Simulation summary

r2SCAN run on orthorhombic Pd4PbBi2P (space group Imm2) finished: density = 10.93 g/cm³, energy above competing phases = 29 meV/atom, cohesive energy = 3.72 eV/atom, states at Fermi level = 0.38 per eV per atom
r2SCAN with broken-symmetry determinants run on NV⁻ in 3C-SiC at (+2, +2, −2)% strain finished: zero-spin state above the triplet = 0.14 eV
r2SCAN+rVV10 run on monoclinic BiRhTe (space group P2_1/c) finished: bulk modulus = 104 GPa, shear modulus = 53 GPa, Young's modulus = 135 GPa
Quantum ESPRESSO (PBE) run on 2H-AlN voltage-blocking layer 10 µm thick with 5e16 cm-3 doping finished: breakdown voltage = 1870 V, log10 of the tunnelling current at breakdown = -3.37 A/cm², field at which electrons ionise 10⁴ times per cm = 5.47 MV/cm, holes' ionisation threshold = 5.52 eV
HSE06 run on CaPoO3 (space group Pnma) finished: calculated band gap = 4.41 eV
HSE06 run on melilite-type Pb2ZnSi2O7 finished: calculated least direct gap = 4.05 eV
PBE run on tetragonal Y2Ru (space group I4/mcm), (100) slab finished: work function = 2.42 eV
Our DFT code (r2SCAN) run on 10^19.86 cm⁻³ As-doped ZnTe from growth at 1000 °C and anion share 0.5 finished: log10 of the holes per cm³ = 19.86, log10 of the compensating charge per cm³ = 14.26, log10 of the solubility per cm³ = 20.23, supersaturation = -0.208 eV
r2SCAN+rVV10 run on orthorhombic ZrPtAu (space group Cmcm) finished: energy of formation = -0.97 eV/atom
r2SCAN+rVV10 run on hexagonal LiIr (space group P6_3/mmc) finished: calculated band gap = 0.00 eV
r2SCAN run on MgTl (space group R-3m), no spin finished: energy of formation = 0.01 eV/atom; vs lab value: MgTl (Pm-3m): formation enthalpy -12 kcal/mol, or -0.26 eV/atom (298 K)
r2SCAN+rVV10 run on trigonal scandium oxysulfide (Sc2O2S) (space group P-3m1) finished: density = 3.81 g/cm³, cohesive energy = 6.83 eV/atom